Computed values

Q: What does DFT (PBE) give for tetragonal Co2 Ir1 Ta1 [P4/mmm, tetragonal]?
A: The ΔHf is -0.39 eV per atom.